Calculated properties

| formula | symmetry | method | bulk modulus [GPa] |
|---|---|---|---|
| cubic La-Rh-Pt compound La4Rh3Pt9 | No. 221 | DFT (r2SCAN) | 142 |
| hexagonal La-Tl compound La2Tl | No. 187 | DFT (r2SCAN) | 43 |
| V2Pt | Cmcm | DFT (r2SCAN) | 185 |
| rhombohedral Sc3N2H3 | No. 166 | DFT (r2SCAN) | 174 |